DFT results

Sb3Sn3Y10 (P-62m, no. 189) | DFT-r2SCAN | average imaginary part of the interband relative permittivity (800–2500 nm): 19
Sr3Ga4Ge4 (C2/m) | DFT-r2SCAN | average imaginary part of the interband relative permittivity (800–2500 nm): 21
Al5Ni2TaTi2 (P4/mbm, no. 127) | DFT-r2SCAN | average imaginary part of the interband relative permittivity (800–2500 nm): 41
Y8Bi3Te4Se (R-3m) | r2SCAN+rVV10 | average imaginary part of the interband relative permittivity (800–2500 nm): 12
ZrNiSb (Pnma) | DFT-r2SCAN | average imaginary part of the interband relative permittivity (800–2500 nm): 27
Pd6ZnIn (P4/mmm) | DFT-r2SCAN | average imaginary part of the interband relative permittivity (800–2500 nm): 32
Pd2SnSe3 (P-3m1) | DFT-r2SCAN | average imaginary part of the interband relative permittivity (800–2500 nm): 29
LaPt4Zn (P-6m2, no. 187) | DFT-r2SCAN | average imaginary part of the interband relative permittivity (800–2500 nm): 41